{"compound": "orthorhombic Mn2CuAl5", "space_group": "No. 38", "method": "r2SCAN meta-GGA", "remark": "doubtful: it includes the strain energy of another functional's geometry", "formation energy per atom [eV/atom]": -0.2}
{"compound": "trigonal MgSe2", "space_group": "No. 164", "method": "rev-vdW-DF2", "remark": "doubtful", "density of states within about 0.2 eV of the Fermi energy [states/eV per atom]": 0.692}
{"compound": "Ca4Sn2S3O5", "space_group": "Pm", "system": "-0.5% biaxial strain in the (001) plane", "method": "PET-OMat-S+D3(BJ) (machine-learned potential)", "cell volume per atom [Å3/atom]": 17}
{"compound": "PbTiO3", "space_group": "Amm2", "method": "HSE06 hybrid DFT", "calculated min. direct gap [eV]": 3.525, "hole effective mass mh* harmonically averaged over directions [m₀]": 0.458}